Task: estimate the DFT-r2SCAN result for Sc4Co2Au (R-3m).
Answer: Fermi-level DOS projected onto Sc 3d orbitals (per eV per Sc atom) 0.45, Fermi-level DOS projected onto Co 3d orbitals (per eV per Co atom) 0.22 and Fermi-level DOS projected onto Au 5d orbitals (per eV per Au atom) 0.029

Q: What does DFT-r2SCAN give for RuZn5 (Cmmm)?
A: The density of states at the Fermi level is 0.34 per eV per atom.

Q: What does DFT-r2SCAN give for K₂IrAgH₆ (P3̄m1, no. 164)?
A: The VB1–VB2 splitting is 0.00 eV.

Q: What does DFT-r2SCAN give for double perovskite Sr₂LuBiO₆?
A: The hole effective mass along the b axis is 1.8 mₑ, the mh* (16° from c) is 2.2 mₑ and the hole effective mass at 16 degrees from the direction perpendicular to the bc plane is 2.7 mₑ.

Q: What does r2SCAN+rVV10 give for C₄H₇CdN₃O₆S (P1̄, no. 2)?
A: The bulk modulus K is 26 GPa.

Q: What does DFT-r2SCAN give for CaPtGa₂Al (Imm2, no. 44)?
A: The number of electrons in occupied 5d states per Pt atom is 9.1, the barycentre of the filled part of the Pt 5d band referenced to the Fermi energy is -3.79 eV, the number of electrons in occupied 4s states per Ga atom is 1.2, the barycentre of the filled part of the Ga 4s band referenced to the Fermi energy is -6.60 eV, the number of electrons in occupied 4p states per Ga atom is 2.4 and the barycentre of the filled part of the Ga 4p band referenced to the Fermi energy is -3.18 eV.

Q: What does DFT-r2SCAN give for SrCo₂Si (P6₃/mmc, no. 194)?
A: The largest magnetic moment from the spin density integrated over an atomic sphere is 1.72 μB, the average spin splitting in the highest 1 eV of occupied states is 0.021 eV, the splitting between spin-up and spin-down bands averaged over the bottom 1 eV of empty states is 0.012 eV, the maximum current spin polarization is 0.0 % and the energy change from the most favourable altermagnetic order to the most favourable competing order is 3.4 meV per magnetic atom.

Task: estimate the DFT-r2SCAN result for EuScAs (I4/mmm, no. 139).
Answer: imaginary part of the interband dielectric function at 3 eV 11 and imaginary part of the interband dielectric function at 5 eV 9.0

Q: What does DFT-r2SCAN give for Zr3NiRh2 (Cmmm)?
A: The bulk modulus K is 165 GPa.

Q: What does DFT-r2SCAN give for ScCu5Ga7 (Imm2)?
A: The bulk modulus K is 112 GPa.

Q: What does DFT-r2SCAN give for InRuSbO₆ (P4₂nm, no. 102)?
A: The mn* parallel to the (001) plane is 2.8 mₑ and the conduction-band effective mass along c is 33 mₑ.

Q: What does r2SCAN+rVV10 give for LiScIn₂Cl₆ (Fm3̄m, no. 225)?
A: The CBM effective mass is 3.30 mₑ.

Q: What does r2SCAN+rVV10 give for TlAgCdCl₆ (P3̄1c, no. 163)?
A: The average volume per atom is 24.9 A^3/atom.

Q: What does DFT-r2SCAN give for La₃Ni₄Zn₄ (Immm, no. 71)?
A: The ωp is 3.55 eV, the vF,rms is 3.97 ×10⁵ m/s, the ρλ is 16.3 ×10⁻¹⁶ Ω m², the smallest intraband plasma frequency is 2.56 eV, the largest principal plasma frequency is 4.32 eV and the electrical resistivity times electron mean free path (ρ·λ) for transport along the best axis is 11.5 ×10⁻¹⁶ Ω m².

Task: estimate the DFT-r2SCAN result for SrPb₂HgF₈ (Pmmm, no. 47).
Answer: VB1–VB2 splitting 0.01 eV

Q: What does DFT-r2SCAN give for NaBiF₄ (sodium bismuth tetrafluoride) (P4/mmm, no. 123)?
A: The computed E_gap is 4.24 eV.